Computed values

| crystal | space group | case | functional | remark | initial-state chemical shift of the zirconium 3d binding energy for one atom 4.5 Å from the centre of the defect, referenced to the perfect lattice [eV] | initial-state chemical shift of the zirconium 3d binding energy for one atom 4.7 Å from the centre of the defect, referenced to the perfect lattice [eV] |
|---|---|---|---|---|---|---|
| monoclinic ZrO2 | P2_1/c, no. 14 | La_Zr-Ta_Zr associate, in the q = 0 charge state | r²SCAN | such values missed their lab check, which had only other elements | 0.06 | -0.13 |